DFT results

Within PET-MAD-S 1.6 (machine-learned potential), tetragonal Mg2SSe [P-4m2] (uniaxial strain ∥ [001]: +1.2%) is found to have an elastic strain energy of 0.357 meV/atom and a tension-positive uniaxial stress of 0.385 GPa.
orthorhombic CuYBaS3 [Cmcm] (shear strain of +2.25% between the [001] and [010] directions) was studied in r2SCAN, where its elastic strain energy equals 0.459 meV/atom and its shear stress equals 0.286 GPa.
orthorhombic SnSiO4 [Cmmm] (+3% isotropic strain within the (010) plane) was studied in MACE-MPA-0 (machine-learned potential), where its elastic strain energy equals 35.96 meV/atom and its ⟨σ∥⟩ (tension positive) equals 17.49 GPa.
Within PBEsol, tetragonal BeK2GeTe4 [I-4] (+2% isotropic strain within the (001) plane) is found to have an elastic strain energy of 3.540 meV/atom and a ⟨σ∥⟩ (tension positive) of 0.851 GPa.
Within r2SCAN, hexagonal MoN2 [P-6m2] ((0001)-plane biaxial strain: -3%, cell clamped out of plane) is found to have an elastic strain energy of 43.26 meV/atom and a ⟨σ∥⟩ (tension positive) of -25.44 GPa.
Zn2SnSiO6 [R3] (+3.6% biaxial strain in the (11-20) plane, other dimensions held) was studied in PBEsol, where its elastic strain energy equals 34.80 meV/atom and its ⟨σ∥⟩ (tension positive) equals 14.40 GPa.
wolframite-type MoNiO4 (uniaxial strain ∥ [100]: +1.2%) was studied in PET-OMat-S (machine-learned potential) (remark: not the ground state), where its elastic strain energy equals 0.713 meV/atom and its tension-positive uniaxial stress equals 1.750 GPa.
cubic CoIrZrMg [F-43m] (+1.5% isotropic strain within the (110) plane) was studied in MACE-MPA-0 (machine-learned potential), where its elastic strain energy equals 5.137 meV/atom and its ⟨σ∥⟩ (tension positive) equals 3.311 GPa.